Computed values

Interstitial H in BaMg3(CO3)4 (R32) was studied in HSE, where its charge-state transition level (+1/−1) referenced to the VBM equals 3.67 eV and its charge-state transition level (+1/−1) under the CBM equals 3.14 eV.

Within HSE, a vacancy–hydrogen defect pair (V_Al–H_i) in theta-alumina (remark: v_Al–H_i(-4) may not be converged) is found to have a charge-state transition level (−2/−4) referenced to the VBM of 6.30 eV and a charge-state transition level (−2/−4) under the CBM of 0.27 eV.

A copper-on-strontium antisite in SrCuTeF (P4/nmm) (under the most favorable growth conditions for the defect) was studied in r2SCAN with HSE06 band edges (remark: further charges may be stable), where its E_form at the VBM (q = -1) equals 1.55 eV and its E_form at the VBM (q = -3) equals 6.21 eV.

Be on B's site in CuBO2 (I-42d) was studied in r2SCAN with HSE06 band edges (remark: further charges may be stable; Its formation energy is below zero at every Fermi level, so either the crystal takes up this defect in bulk, or a competing phase that would limit it isn't listed), where its zero-phonon line (ZPL) for electron capture at q = 0 equals 1.93 eV, its E_rel (e⁻ capture at q = 0) equals 0.68 eV, its avg. phonon energy (e⁻ capture at q = 0) equals 86 meV, its lower bound to the Huang-Rhys S factor for electron capture at a centre in charge state 0 equals 7.9, its classical nonradiative multiphonon (NMP) barrier for electron capture in charge state 0 equals 0.57 eV and its luminescence peak if a centre of charge 0 captures an electron radiatively equals 1.24 eV.

Ti5Ga3(0001) surface (P6_3/mcm) (outermost layer a half-occupied layer of Ti, subsurface Ti3Ga3) was studied in r²SCAN, where its site-projected magnetic moment of the outermost Ti atoms equals 1.10 μ_B.

Ta4Rh5Sb5(120) surface (I-4) (outermost layer Ta4Rh5Sb5, subsurface Ta4Rh5Sb5, from the bulk band edges) was studied in HSE, where its conduction band minimum below the vacuum level equals 3.4 eV.

Cl on S's site in BiIrS (P213) was studied in DD-RSH-CAM (remark: further charges may be stable), where its charge-state transition level (+1/0) referenced to the VBM equals 1.19 eV and its charge-state transition level (+1/0) under the CBM equals 0.01 eV.

Within r2SCAN+rVV10 with HSE06 band edges, a nitrogen dopant on a selenium site in Ag2CdSiSe3S (Cm) (Wyckoff site 4b, x = 0.12, y = 0.22, z = 0.72) is found to have an unpaired electron number in the q = 0 state of 1 and an unpaired electron number in the q = -1 state of 0.00.

Within HSE, a germanium–cobalt defect pair (Ge_Si–Co_i) in diamond cubic silicon (Fd-3m) (remark: at or just beyond a band edge in HSE06) is found to have a charge-state transition level (+1/0) referenced to the VBM of 1.14 eV and a charge-state transition level (+1/0) under the CBM of 0.01 eV.

A disordered solid solution of Sn(S1−xTex)2 (x = 0.3705) (P-3m1) was studied in r2SCAN+rVV10, where its volume per atom equals 27 Å3/atom.

Zn on Al's site next to a vacancy of Al in wurtzite AlN (P63mc) was studied in r²SCAN (remark: Zn_Al–v_Al(-4) may not be converged; Zn_Al–v_Al can rearrange into a lower defect; v_Al can rearrange into a lower defect), where its binding energy Eb for Zn_Al^{-1} + V_Al^{-3} ⇌ (Zn_Al–V_Al)^{-4} (energy cost of separating the pair) equals -1.45 eV.

An aluminum dopant on a titanium site in zinc hexafluorotitanate (R-3) was studied in r2SCAN with HSE06 band edges (remark: further charges may be stable), where its emission FWHM at 300 K for electron capture in charge state 0 equals 0.98 eV.